Calculated properties

Within transition-state theory on optB88-vdW//r2SCAN+rVV10, the reaction F* + aniline → NHPh* + HF on amorphous HfO2 with 6.7 F per nm² (1.19 nm² cell, gas at 10 Pa) (remark: not checked against measurements; one patch of a glass that a learned potential made; the slab has a lower form) is found to have an Arrhenius activation energy for desorption of the gaseous product at 250 °C of 1.09 eV and a base-10 logarithm of the product desorption rate constant in s⁻¹ at 250 °C of 5.5.
Within HSE06, O vacancy close to the Si(001)/Al₂O₃ interface (interface 2 (bottom Si(001) face against a-Al₂O₃), d = 3.8 Å into the Al₂O₃, site bonded to 3 Al atoms) (remark: one site in one model; shallow levels aren't counted; includes a wider rearrangement of the stack; a lower structure may be missing) is found to have a stable charge state at the Si VBM of 2 e and a defect charge state with the Fermi level at the Si conduction band edge of 0.00 e.
Within r2SCAN ΔSCF on r2SCAN+rVV10 geometries, a Cl atom (in Cl3Hf; bonded to Hf; Cl-Hf 2.32 Å) of the adsorbed product of the step HfCl4 → HfCl3* + Cl* on uncovered (111) face of In₂O₃ in its bixbyite form (θ = 0.56 nm⁻²) (remark: its lab check passed, but had no case like this; the product may have lower forms) is found to have a Cl 2p3/2 binding energy (referenced to the vacuum level of the adsorbate-free surface, calibrated to one measured line) of 203.68 eV.
Oxygen replacing carbon adjacent to a vacant silicon site (OC–VSi) in 4H-SiC in P6₃mc, #186 (on a hexagonal C lattice site and a quasi-cubic Si lattice site, total spin moment 1 μB in the -1 charge state and 0 μB in the -2 charge state) was studied in HSE06 (remark: the carrier changes its orbital on the way; such barriers missed their lab check, and real ones can be far lower), where its classical barrier to electron trapping by the defect in charge state -1, from configuration-coordinate curves equals 0.11 eV and its Marcus electron-capture barrier, q = -1 equals 0.13 eV.
Within PBEsol ΔSCF on r2SCAN geometries, an O atom (bonded to 1 W at 2.05 Å and 2 Zr at 2.14 to 2.19 Å; 2.6 Å from the defect's centre; 2.0 Å into the orthorhombic Hf0.5Zr0.5O2 from the electrode's outer plane that the polarization points towards) at H on O's site (1.1 Å outside the electrode's outer plane that the polarization points towards) in a stack of orthorhombic Hf0.5Zr0.5O2 between W(001) electrodes with 6.0 more O per nm² (remark: atoms' shifts narrowly missed their lab check; one small model of the interface; the stack has a lower, rebuilt form; includes a wider rearrangement of the stack; the shift's zero is unsure by a few tenths of an eV) is found to have a core-level O 1s binding-energy shift (relative to the mean line 3 to 5.5 Å from the metal in the orthorhombic Hf0.5Zr0.5O2 without the defect) of -0.28 eV, an initial-state part of the O 1s shift (relative to the mean line 3 to 5.5 Å from the metal in the orthorhombic Hf0.5Zr0.5O2 without the defect) of 0.44 eV and a final-state (screening) part of the O 1s shift (relative to the mean line 3 to 5.5 Å from the metal in the orthorhombic Hf0.5Zr0.5O2 without the defect) of -0.72 eV.
Within ωB97M-V//ωB97X-D3(BJ), the gas-phase fragmentation of TeCl(NH₂)⁺ to Cl⁺ and neutral Te(NH₂) (remark: not checked against measurements) is found to have a ΔE of dissociation at 0 K of 7.37 eV.
Within ωB97M-V//r2SCAN+rVV10 with a CCSD(T) cluster correction, the etch step (*O)Si(CH3)3 + HCl(g) + H2O(g) → (*O)SiCl(CH3)2 + CH4(g) + H2O(g) (HCl replacing CH3, with H2O as the proton's relay) on α-cristobalite SiO₂(101) with 2.4 -OSi(CH3)3 nm⁻² and 2.4 OH nm⁻² (in-plane supercell area: 1.63 nm2) (remark: r2SCAN+rVV10 missed its lab check on barriers; a higher saddle may lie on the way) is found to have an activation energy from the adsorbed state of 2.60 eV, an ETS − E_separated reactants of 1.49 eV and a reverse activation barrier relative to the adsorbed products of 3.23 eV.
An O atom (bonded to 2 In and 1 Zn; 3.99 Å from the defect) at an O vacancy (charge +2; the missing O was bonded to 1 In, 1 Ga and 1 Zn; nearest metals Zn at 2.1 Å, In at 2.5 Å, Ga at 3.0 Å, Ga at 3.1 Å and Ga at 3.5 Å) in amorphous InGaZnO4 (cooled at 270 K/ps) was studied in r2SCAN (remark: such values missed their lab check; a learned potential made the glass), where its C_Q(¹⁷O) equals 5.17 MHz and its quadrupolar asymmetry parameter ηQ equals 0.09.
gaseous SeHBr⁻ (doublet, anion of: bromohydridoselenium) was studied in ωB97X-D3(BJ), where its interatomic distance d(Se-H) equals 1.462 angstrom, its interatomic distance d(Se-Br) equals 2.915 angstrom and its angle Br-Se-H equals 84 degrees.
ZrCl₄ adsorption on AlN(0001) covered by NH₂ on 0.75 and NH₃ on 0.25 of the top Al atoms (1.00 intact molecules per nm²) was studied in r2SCAN+rVV10 (remark: the slab has an unscreened polarization field), where its min. d(Zr–N), adsorbate Zr to surface N equals 2.27 angstrom, its closest H···Cl hydrogen-bonding contact, surface N-H as donor equals 2.12 angstrom and its largest change in Zr–Cl bond distance upon adsorption equals 0.230 angstrom.
Within HSE06 on r2SCAN geometries, a Zn atom (bonded to 4 O at 1.92 to 2.02 Å) in amorphous In-Ga-Zn-O (In:Ga:Zn = 3:1:2) (quenched, defect-free, sample ID 2) (remark: such values missed their lab check; a learned potential made the glass) is found to have a zinc-67 quadrupolar coupling C_Q of 11.4 MHz.
a single gas-phase pair of neutral Ba and La atoms (most stable electronic state found within the spin-unrestricted approach) was studied in scalar-relativistic r2SCAN, where its N↑ − N↓ at 1.4 Å separation equals 5, its N↑ − N↓ at 1.5 Å separation equals 5, its N↑ − N↓ at 1.6 Å separation equals 5, its N↑ − N↓ at 1.8 Å separation equals 3, its N↑ − N↓ at 2 Å separation equals 3 and its N↑ − N↓ at 2.2 Å separation equals 3.